DFT results

rhombohedral GaSbSeTe$_{2}$ (R3m, No. 160) was studied in PBE+D3(BJ), where its formation energy equals -0.2 eV per atom.
Within WC, monoclinic Sn$_{2}$Ni$_{3}$In$_{2}$ (C2/m, No. 12) (remark: doubtful: it includes the strain energy of another functional's geometry) is found to have a formation energy of 0.0 eV per atom.
Sc5AlN6 (P31m) was studied in PET-MAD-S 1.6 (machine-learned potential), where its formation energy equals -2.0 eV per atom.
Within GGA-PBEsol, BaPd2PSb (P4mm) (remark: doubtful: it includes the strain energy of another functional's geometry) is found to have a formation energy of -0.7 eV per atom.
tetragonal Nb$_{2}$TiN$_{3}$ (P4/mmm, No. 123) was studied in WC (remark: doubtful: it includes the strain energy of another functional's geometry), where its formation energy equals -1.4 eV per atom.
rhombohedral GaPb (R$\bar{3}$m, No. 166) was studied in PET-MAD-S 1.6 (machine-learned potential), where its formation energy equals 0.2 eV per atom.
tetragonal Rb$_{5}$PBr$_{2}$ (P4/mmm, No. 123) was studied in PET-MAD-S 1.6 (machine-learned potential), where its formation energy equals -1.0 eV per atom.
monoclinic SbNbS$_{4}$ (Cm, No. 8) was studied in r²SCAN+D3(BJ), where its formation energy equals -0.6 eV per atom.
rhombohedral Ti$_{2}$Mo$_{2}$CN$_{3}$ (R3m, No. 160) was studied in TPSS (remark: doubtful: it includes the strain energy of another functional's geometry), where its formation energy equals -0.9 eV per atom.
trigonal TiHf$_{2}$O$_{6}$ (P$\bar{3}$m1, No. 164) was studied in GGA-PBEsol, where its formation energy equals -3.4 eV per atom.
Within LDA, Ge4SSeTe2 (Pm) (remark: doubtful: it includes the strain energy of another functional's geometry) is found to have a formation energy of -0.2 eV per atom.
Within r²SCAN+rVV10, trigonal PtHfSe$_{4}$ (P$\bar{3}$m1, No. 164) (remark: doubtful: it includes the strain energy of another functional's geometry) is found to have a formation energy of -1.0 eV per atom.
orthorhombic TaZr$_{2}$HfO$_{8}$ (Amm2, No. 38) was studied in r²SCAN, where its formation energy equals -3.4 eV per atom.
Within GGA-PBE, monoclinic Fe$_{11}$Mo$_{6}$B$_{5}$ (C2/m, No. 12) is found to have a formation energy of -0.1 eV per atom.
Within LDA, WNi2Al (Fm-3m) is found to have a formation energy of -0.2 eV per atom.
rhombohedral MgLi$_{2}$Si$_{2}$O$_{6}$ (R$\bar{3}$, No. 148) was studied in rSCAN (remark: doubtful: it includes the strain energy of another functional's geometry), where its formation energy equals -2.6 eV per atom.
FeNi2 (Cmcm) was studied in MACE-MPA-0 (machine-learned potential), where its formation energy equals -0.1 eV per atom.
Within GGA-PBEsol, tetragonal WHfO$_{5}$ (I4mm, No. 107) is found to have a formation energy of -2.6 eV per atom.
Within LDA, rhombohedral Au$_{3}$Pt$_{4}$ (R3m, No. 160) is found to have a formation energy of 0.0 eV per atom.
Within RPBE, HgBe2S3 (P63mc) is found to have a formation energy of -0.7 eV per atom.
rhombohedral AlInO$_{3}$ (R32, No. 155) was studied in r²SCAN (remark: doubtful: it includes the strain energy of another functional's geometry), where its formation energy equals -2.5 eV per atom.
Within LDA, Cs2LiSbI6 (P4/mmm) is found to have a formation energy of -1.3 eV per atom.
Within MACE-MPA-0 (machine-learned potential), Ti3CuAl2 (P2/m) is found to have a formation energy of -0.3 eV per atom.
Within WC, tetragonal Au$_{2}$BaSe$_{2}$ (I4/mmm, No. 139) is found to have a formation energy of -0.7 eV per atom.
Within LDA, orthorhombic NiPd$_{2}$Si$_{6}$ (Immm, No. 71) is found to have a formation energy of -0.3 eV per atom.
Within GGA-PBE, rutile WO$_{2}$ (remark: doubtful: it includes the strain energy of another functional's geometry) is found to have a formation energy of -1.8 eV per atom. Experimentally, WO2 (P21/c) has a formation enthalpy of -570 kJ/mol (298 K).
tetragonal Ag$_{2}$PbO$_{2}$ (I4$_{1}$/amd, No. 141) was studied in GGA-PBEsol, where its formation energy equals -0.4 eV per atom.
Ta5NbC3N3 (Imm2) was studied in AM05 (remark: doubtful: it includes the strain energy of another functional's geometry), where its formation energy equals -0.7 eV per atom.
HgZn3SeSTe2 (Cm) was studied in GGA-PBEsol, where its formation energy equals -0.4 eV per atom.
In3Hg5O4 (Cm) was studied in GGA-PBEsol, where its formation energy equals -0.3 eV per atom.
Within r²SCAN, trigonal HfZr$_{2}$CN$_{2}$ (P3m1, No. 156) is found to have a formation energy of -1.7 eV per atom.
Within PET-OMat-S (machine-learned potential), orthorhombic Be$_{4}$CdSSe$_{4}$ (Imm2, No. 44) is found to have a formation energy of -0.8 eV per atom.